URu2Si2 (space group I4/mmm) was studied in PBE+D3, where its E<sub>form</sub> equals -0.7 eV atom⁻¹.

Within r2SCAN, NaGe<sub>3</sub>P<sub>3</sub> (space group Pmc2<sub>1</sub>) is found to have an E<sub>form</sub> of -0.2 eV atom⁻¹.

Within LDA, YbTe (space group Fm-3m) is found to have an E<sub>form</sub> of -1.6 eV atom⁻¹.

orthorhombic CrB was studied in RPBE, where its E<sub>form</sub> equals -0.5 eV atom⁻¹. In the lab, it shows a formation enthalpy of -75.4 kJ/mol (orthorhombic).